First-principles data

Calculations on Ca3 In3 Pd1 Sn2(10-10) surface (P-62m) (19.6 Å film) with HSE06 (remark: doubtful: it includes the strain energy of another functional's geometry) yield an E<sub>surf</sub> of 0.8 J m⁻². With SOGGA, we obtain for Cd on the Li site (CdLi) in Ag1 Ba2 Li1 P2 (P-6m2) (1 in 4) a calculated occupied-unoccupied gap of 0.000 eV. Calculations on Al2 Au1 Cu1 Se4 (I-4) with PET-OMAD-S (machine-learned potential) (remark: doubtful: the cell and its end members may not have kept one structure) yield a CuAlSe<sub>2</sub>–AuAlSe<sub>2</sub> mixing energy (I-42d endmembers as reference) of 0.911 meV/atom. With HSE03, we obtain for the (110) surface of La3FeC3 (Cmcm) (13.4 Å film) a calculated E<sub>gap</sub> of 0.0 eV.